Calculated properties

Formula	Space group	System	Method	Remark	Result
non-crystalline Ga-Zn oxide of metal composition Ga:Zn = 1:1	-	Ga atom (with a share of the trapped electrons; neighbours O at 1.91, 1.91 and 1.94 Å; nearest metal Ga at 2.49 Å; 1.78 Å from the defect) at an O vacancy holding one H (charge -1; as H on metal; the missing O was bonded to 2 Ga and 1 Zn; nearest metals Ga at 1.2 Å, Ga at 1.8 Å, Zn at 2.1 Å, Ga at 3.4 Å and Ga at 3.7 Å)	HSE06 on r2SCAN geometries	such values missed their lab check; a learned potential made the glass; metals trap two of the electrons	⁷¹Ga QCC (C_Q) -22.7 MHz; ηQ 0.48
WO3	P2_1/c	palladium in an interstitial position (Pd_i)	G0W0@r2SCAN + r2SCAN relaxation energies	a lower state may be missing; less sure for a partly filled d or f shell; a charge may not be stable; the host's gap is unsure; not converged with the cell's size; not checked against measurements	ε(4+/3+) − Ev 1.65 eV; ε(3+/2+) − Ev 1.73 eV
molybdenite (MoS2)	P6_3/mmc	carbon substitutional on sulfur complexed with a nitrogen substitutional on sulfur (CS–NS), 2H polytype, at the measured lattice, charge -1, C3v symmetry, local vibrational mode: the 2nd highest of 4, shared by the defect's C and N	r²SCAN	-	wave number within the harmonic approximation 721 cm-1; ν̃_harm (¹⁴N → ¹⁵N at the defect's N) 712 cm-1; harmonic vibrational wavenumber after ¹²C → ¹³C isotopic substitution of the defect's C 706 cm-1
amorphous In-Ga-Zn oxide (In:Ga:Zn = 2:3:1)	-	O atom (bonded to 2 Ga and 1 Zn; 2.66 Å from the defect) at an O vacancy with one H 2.0 Å away (charge -1; as H on metal; the missing O was bonded to 1 In and 2 Ga; the metals nearest to the vacant site are In at 1.5 Å, Ga at 2.0 Å, Ga at 2.6 Å, Zn at 3.3 Å and Ga at 3.4 Å)	LAK on r2SCAN geometries	such values missed their lab check; a learned potential made the glass; it may ionize in a larger cell; metals trap two of the electrons, and in HSE06 such forms are almost never as stable as charge +1	¹⁷O quadrupole coupling constant (C_Q) 5.21 MHz
ZrSiO4	I4_1/amd	cadmium substitutional on zirconium (CdZr)	r²SCAN	-	Bader charge on Cd for defect charge state q = 0 1.44 e; Bader charge on Cd for defect charge state q = -2 1.45 e
amorphous In-Ga-Zn oxide (In:Ga:Zn = 1:3:6)	-	Zn atom (bonded to 4 O; 2.60 Å from the defect) at an O vacancy holding one H (charge -1; as H on metal; the missing O was bonded to 1 In, 1 Ga and 2 Zn; nearest metals Zn at 1.6 Å, Zn at 1.8 Å, Ga at 2.2 Å, In at 2.3 Å and Zn at 2.6 Å)	r²SCAN	such values missed their lab check; a learned potential made the glass; it may ionize in a larger cell; metals trap two of the electrons, and in HSE06 such forms are almost never as stable as charge +1	QCC C_Q for Zn-67 18.2 MHz; ηQ 0.57
fluorinated (-111) surface of monoclinic HfO2 with 18.3 F atoms per nm²	-	O atom (bonded to C, and to Hf of the surface) of intact adsorbed acetone, adsorption density 0.76 nm⁻²	r2SCAN+rVV10	the surface is metastable, as it has a lower form; a bond of the surface opens	O-C bond distance 1.24 Å; interatomic distance of the O-Hf bond (adsorbate to substrate) 2.17 Å; height along the surface normal, measured from the adsorbate-free slab's topmost heavy atom 0.0 Å
single Mn atom adsorbed at a close-packed step of Al(100)	-	-	r2SCAN+rVV10	this method missed its lab check on metal adatoms; one such structure, met by chance	adsorption energy from the free atom, once it has entered or rearranged the surface -3.261 eV
wurtzite GaN	P63mc	Co on Ga's site, charge +1, spin 5/2, about C3v symmetry	DD-PBE0 on HSE06 geometries	-	combined contribution of all cobalt atoms to the net spin magnetisation 3.10 electrons; combined contribution of all gallium atoms to the net spin magnetisation 0.14 electrons; combined contribution of all nitrogen atoms to the net spin magnetisation 1.76 electrons
amorphous Al2O3 between TiN(001) electrodes with 5.2 more O per nm²	-	added O atom (bonded to 1 Al at 1.70 Å and 1 Ti at 1.75 Å with an angle of 119°; 1.7 Å into the amorphous Al2O3 from the electrode's outer plane) at interstitial O (1.7 Å into the amorphous Al2O3 from the electrode's outer plane) in a stack	LAK ΔSCF on r2SCAN geometries	atoms' shifts narrowly missed their lab check; one small model of the interface; the stack has a lower, rebuilt form; includes a wider rearrangement of the stack; atoms move off their sites; the oxide's binding energies are probably too high	O 1s BE (vs. EF, calibrated to one measured line) 529.71 eV
fluorinated anatase TiO2 (001) surface bearing 4.7 terminal F/nm², after 3.1 O/nm² were each substituted by 2 F	-	reaction O(surface) + F2(g) → 2 F(surface) + 1/2 O2(g), 1.28 nm² supercell	rev-vdW-DF2//r2SCAN+rVV10	not checked against measurements; a rebuilt layer, which a real surface needn't reach	average ΔE of reaction over the coverage range from zero to the present coverage -4.24 eV
alpha-Al2O3	R-3c	scandium substitutional on aluminum (ScAl), spin magnetic moments of 1 and 0 μB in charge states +1 and 0, respectively	DD-r2SCAN	from an extrapolated curve; such values missed their lab check	lattice relaxation energy in charge state +1, starting from the relaxed structure of charge state 0 1.58 eV; SHR in charge state +1, from the geometry of charge state 0 26
hydroxylated monoclinic ZrO2(-111), with 4.5 bridging OH per nm²	-	surface O atom (bonded to 3 Zr, and to Si of the adsorbate; 0.9 Å below the adsorbate-free surface's top heavy atom) beside intact adsorbed Si2H6, coverage 0.75 per nm²	PBEsol ΔSCF on r2SCAN+rVV10 geometries	its lab check passed, but had no case like this; a bond of the surface opens	binding energy Eb of the oxygen 1s level with respect to the vacuum level of the surface without adsorbates (calibrated to one measured line) 534.96 eV; O 1s BE shift from the substrate signal 0.13 eV
the reaction WOF4* → WF4* + O* on Si-terminated tetragonal WSi2(112) precovered with 18.5 W per nm²	-	1.24 nm² cell	harmonic transition-state theory on r2SCAN+rVV10//rev-vdW-DF2	the same calculation in rev-vdW-DF2 missed its lab check on clean surfaces' barriers; the barrier may be too high, as the path starts above the reactants' lowest state; the surface itself rearranges; the layer is metastable; may be too fast, as any rise to the separated fragments isn't counted; further bonds break past the saddle	reactive sticking coefficient at 300 °C (log10) 0.0
HfSiO4	I4_1/amd	phosphorus substitutional on silicon complexed with an yttrium substitutional on hafnium (PSi–YHf), energetically preferred configuration in each charge state	r²SCAN	not checked against measurements	lowest principal elastic dipole moment at charge 0 (positive sign: defect expands the lattice) 5.9 eV; P2 (q = 0), elastic dipole tensor eigenvalue with P1 ≤ P2 ≤ P3 (positive for expansion) 11.1 eV; largest eigenvalue of the defect force-dipole tensor at charge 0 (positive when the defect expands the lattice) 11.2 eV
surface reaction CH3OH(ads) → CH3(ads) + OH(ads) on CO-covered Mo(110) (12.5 CO per nm²)	-	supercell area of 1.12 nm²	harmonic transition-state theory on optB88-vdW//rev-vdW-DF2	the same calculation in rev-vdW-DF2 missed its lab check on clean surfaces' barriers	log10(kf/s⁻¹) at 200 °C 0.4; log10(kf/s⁻¹) at 300 °C 2.7; log10(kf/s⁻¹) at 400 °C 4.2; log10 kb (s⁻¹ per site, unit coverages) at 300 °C -1.2; log10(reaction probability per collision from the gas) at 300 °C, site blocking by the layer ignored -11.6